crystal; space group; system; method; remark; result
C; Fd-3m, #227; vacancy, net spin 1 μB at charge +1 and 0 μB at charge 0; DD-r²SCAN; "the spin is unsure; may be a broken-symmetry spin state; such values missed their lab check"; "reorganisation energy λ for q = +1, starting at the q = 0 equilibrium geometry 0.11 eV; dimensionless Huang–Rhys coupling constant S for the defect relaxing in charge state +1 from its charge 0 geometry 1.1; effective vibrational energy ħΩ of the charge +1 state along the +1/0 configuration coordinate 101 meV; reorganisation energy λ for q = 0, starting at the q = +1 equilibrium geometry 0.11 eV; dimensionless Huang–Rhys coupling constant S for the defect relaxing in charge state 0 from its charge +1 geometry 1.1; effective vibrational energy ħΩ of the charge 0 state along the +1/0 configuration coordinate 102 meV"
baddeleyite-type HfO2; -; magnesium substitutional on hafnium, charge -1, spin 1/2, about C1 symmetry, nucleus: Hf with 7 O at 2.03 to 2.22 Å, 2.16 Å from the atom with the most spin; HSE06 hybrid DFT; "this charge is never the stable one; the isotropic part lacks core polarization"; "¹⁷⁷Hf A-tensor eigenvalue of smallest magnitude -18.2 MHz; ¹⁷⁷Hf HFC principal value Aii (second largest in magnitude) -18.9 MHz; ¹⁷⁷Hf principal hyperfine coupling constant (largest in magnitude) -21.2 MHz"
clean GaN(11-20); -; reaction Sc (adatom) + Ga (top layer) → Sc (top layer) + Ga (adatom) (an adatom's exchange into the top layer), 1.14 nm² cell; transition-state theory on rev-vdW-DF2//r²SCAN+rVV10; not checked against measurements; "log10 of the rate constant in s⁻¹ from an intermediate at 700 °C 12.1; log10 of the rate constant in s⁻¹ from an intermediate at 900 °C 12.2; log10 of the rate constant in s⁻¹ from an intermediate at 1100 °C 12.2"
gaseous Ni(NH2)2⁻; -; doublet, anion of: diamidonickel; ωB97X-D3(BJ); a structure keeps a stray imaginary mode; "Hirshfeld charge q(Ni) -0.17 e; partial charge carried by each NH₂ moiety in the Hirshfeld scheme -0.41 e; spin population (Hirshfeld) of the nickel atom 0.89; Hirshfeld spin population ρs of each NH₂ ligand 0.05"
the reaction Ta(N(CH3)2)4N* → Ta(N(CH3)2)4* + N* on N-terminated ε-TaN(10-11); -; -; RPBE//rev-vdW-DF2; this method puts whole depositions too far uphill; ΔE_rxn (species adsorbed separately) 0.26 eV
gaseous Fe(PF3)2⁻; -; quartet, anion of: bis(trifluorophosphine)iron; B2GP-PLYP-D3(BJ)//ωB97X-D3(BJ); "the doublet is spin-contaminated, so the true gap may differ much; spin-contaminated"; E_elec(S = 1/2) − E_elec(S = 3/2) 0.29 eV
product complex of the gas-phase ligand exchange Ir(acac)(CO)2 + BH3 → IrH(CO)2 + BH2OC(CH3)(CHC(CH3)(O)); -; "singlet; acac: acetylacetonate"; ωB97X-D3(BJ); -; "Ir–O separation for the bond that undergoes scission in the reaction 3.19 Å; Mayer bond order of the reaction's scissile Ir–O bond 0.00; B–H separation for the bond that undergoes scission in the reaction 4.38 Å; Mayer bond order of the reaction's scissile B–H bond 0.03; iridium–hydrogen distance for the bond that the reaction forms 1.59 Å; MBO of the Ir–H bond that forms in the reaction 0.83"
monoclinic Ga2O3; -; lithium substitutional on gallium, on the 4i site with 4 O neighbours at a mean 1.85 Å; r2SCAN meta-GGA; this charge state isn't settled; "Bader charge of the Li atom in charge state +4 0.89 e; Bader charge of the Li atom in charge state +3 0.89 e; Bader charge of the Li atom in charge state +2 0.90 e; Bader charge of the Li atom in charge state +1 0.89 e; Bader charge of the Li atom in charge state 0 0.89 e"
a-In–Ga–Zn–O with cation ratio In:Ga:Zn = 2:2:1; -; "O atom (bonded to 2 In, 1 Ga and 1 Zn; 3.70 Å from the defect) at interstitial H (charge +1; as a hydroxyl; nearest metals Zn at 2.3 Å, Zn at 2.5 Å, In at 2.7 Å, Ga at 2.9 Å and Ga at 3.0 Å)"; r2SCAN meta-GGA; "such values missed their lab check; a learned potential made the glass; includes a lasting rearrangement of the glass"; "¹⁷O QCC (C_Q) -1.53 MHz; η (EFG) 0.89"
gas-phase reaction Ru(CO)4(CNMe) → Ru(CO)3(CNMe) + CO; -; CNMe: methyl isocyanide; ωB97M(2)//PBE0-D3(BJ); this method missed its lab check; bond dissociation enthalpy at 298 K 137.4 kJ mol⁻¹
reaction Ru(tmm)(CO)3* → Ru(CH2C(CH)CH2)(CO)3* + H* on Ru/Si-terminated CsCl-type RuSi(110); -; tmm: trimethylenemethane; RPBE//rev-vdW-DF2; the barrier may be too low, as DFT didn't follow the whole path; transition-state energy relative to the gas-phase reactant 1.69 eV
zinc-blende InP; -; aluminum substitutional on indium, neutral, 1e20 defects/cm³; r²SCAN + T-matrix and Boltzmann transport; this method missed its lab check; "average inverse relaxation time for phonon-defect scattering at 0.5 THz (force-constant change ΔK only) 0.0053 ns⁻¹; average inverse relaxation time for phonon-defect scattering at 1 THz (force-constant change ΔK only) 0.14 ns⁻¹; average inverse relaxation time for phonon-defect scattering at 1.5 THz (force-constant change ΔK only) 2.0 ns⁻¹; average inverse relaxation time for phonon-defect scattering at 2 THz (force-constant change ΔK only) 16 ns⁻¹; average inverse relaxation time for phonon-defect scattering at 3 THz (force-constant change ΔK only) 42 ns⁻¹"